Simulation summary

According to transition-state theory on HSE06-D3(BJ)//r²SCAN+rVV10, H2 adsorbed on amorphous SiO2 with 4.1 OH per nm², carrying the product of O-H* + Ru(C6H6)(chd) → O-Ru(C6H6)(chd·H)* (1.45 nm² cell, gas at 10 Pa) (remark: not checked against measurements; one patch of a glass that a learned potential made; the precursor's own reaction is doubtful; the reference surface relaxed to a lower form; the slab has a lower form) has a log10 of the equilibrium fractional coverage by the intact molecule, ignoring reactions (250 °C) of -8.1.